DFT results

the reaction N2H4* → 2 NH2* on Mo(110) precovered with 7.1 NH per nm², 1.12 nm² cell / optB88-vdW//rev-vdW-DF2 (remark: the same calculation in rev-vdW-DF2 missed its lab check on clean surfaces' barriers; the layer has a lower arrangement that the search missed; the search may have missed a lower arrangement of the layer) / ETS − EIS, with the adsorbed reactant as initial state 0.24 eV / activation energy of the reverse reaction from the separately adsorbed products 3.16 eV / transition-state destabilization relative to the clean surface, both energies referenced to the gas (positive = less stable) 0.66 eV
Si₂(a) → 2 Si(a) over Ru(0001) / rev-vdW-DF2 (remark: this method missed its lab check; an adsorbate's atoms are at most weakly bonded to each other) / ETS − EIS, with the adsorbed reactant as initial state 0.22 eV